Simulation summary

the aqueous conversion of [VO(C6H4O2)(OH)2(H2O)]⁻ (distorted octahedral, singlet, ligand bound by 2 phenolic O) to [VO2(C6H5O2)(OH)]⁻ (tetrahedral, singlet, ligand bound by 1 phenolic O, protonated at phenolic O), balanced by liquid water; ligand, in any protonation state: catecholate by r2SCAN-D4/SMD//B3LYP-D4 with no outer waters (remark: not checked against measurements) -> standard Gibbs free energy change at 25 °C -3.6 kJ mol⁻¹
In-Ga-Zn oxide (amorphous, 3:2:1 metal atomic ratio), O atom (bonded to 1 In and 2 Zn; 2.82 Å from the defect) at interstitial H (charge +1; as a hydroxyl; nearest metals Ga at 2.4 Å, Zn at 2.5 Å, Ga at 2.8 Å, Zn at 2.9 Å and Ga at 3.1 Å) by r2SCAN (remark: not checked against measurements; a learned potential made the glass; without the cell's charged background, about 0.2 eV higher per unit of positive charge; with the core hole its sign may differ) -> O 1s BE shift (initial state only) vs. mean O BE of the defect-free film -0.33 eV, initial-state contribution to the O 1s binding energy shift, referenced to the same atom with no defect present 0.29 eV
Zn-on-Al substitutional defect near the amorphous Al2O3/amorphous In3GaZn2O8 heterointerface, 1.3 Å into the amorphous Al2O3 from interface 1, at a site bonded to 4 O, Fermi level at the VBM of amorphous In3GaZn2O8, against hcp Zn and fcc Al by HSE06 (remark: one site in one model; includes a wider rearrangement of the stack; a hybrid's energy for a metal is a doubtful reference; not checked against measurements) -> formation energy of the +1 charge state 4.55 eV
2H-MoS2 in P63/mmc, C on S's site next to Se on S's site, 2H polytype, at the measured lattice, charge 0, C3v symmetry, local vibrational mode: the highest of 3, 2-fold degenerate by HSE06 -> harmonic vibrational wavenumber 643 cm⁻¹
monoclinic HfO2(001) after fluorination, with 7.6 F atoms/nm² in bridge sites, surface Hf atom (bonded to 4 O and 2 F, and to N of the adsorbate; 0.9 Å below the adsorbate-free surface's top heavy atom) beside intact adsorbed SiMe3(NMe2), coverage = 0.95/nm2 by HSE06 ΔSCF on r2SCAN+rVV10 geometries (remark: its lab check passed, but had no case like this; one of several forms of this termination; the surface is metastable, as it has a lower form; less sure for a transition metal in a compound) -> Hf 4f7/2 relative binding energy (substrate line set to zero) 0.11 eV
reaction Ir(acac)(CO)2(g) + 27/2 O3(g) → Ir(s) + 7 CO2(g) + 27/2 O2(g) + 7/2 H2O(g), acac: acetylacetonate by optB88-vdW//rev-vdW-DF2 (remark: this method missed its lab check, putting depositions too far uphill) -> electronic energy change of the reaction, ΔE -46.82 eV, reaction Gibbs energy at 200 °C with all gaseous species at partial pressures of 1 bar -52.97 eV, reaction Gibbs energy at 300 °C with all gaseous species at partial pressures of 1 bar -54.29 eV, reaction Gibbs energy at 400 °C with all gaseous species at partial pressures of 1 bar -55.58 eV
InGaZnO4 in a low-density amorphous state at 4.75 g/cm³, Ga atom (neighbours O at 1.84, 1.87 and 1.88 Å; H at 1.61 Å; nearest metal Zn at 3.18 Å; 1.61 Å from the defect) at an O vacancy holding two H (charge 0; as two H on metals; the missing O was bonded to 2 In, 1 Ga and 1 Zn; nearest metals In at 2.0 Å, Ga at 2.3 Å, Zn at 2.6 Å, In at 2.6 Å and Zn at 3.5 Å) by LAK ΔSCF on r2SCAN geometries (remark: not checked against measurements; a learned potential made the glass; includes a lasting rearrangement of the glass) -> ΔBE(Ga 2p) relative to the Ga mean in the defect-free film 0.20 eV
6-cation-layer CeO2(100) slab (fluorite, Fm-3m) in vacuum, HF uptake: 3 per 29 Å² per face by r2SCAN+rVV10 (remark: not checked against measurements; some molecules are loosely bound and turn easily; sensitive to the arrangement of H; the k-mesh can miss a band edge) -> depth of the bulk conduction band minimum below the mean vacuum level of the two faces 5.50 eV